Calculated properties

crystal & space group & functional & mean atomic volume [Å^3/atom] \\
\hline
HfC & P-6m2 & PET-OMat-S (machine-learned potential) & 13 \\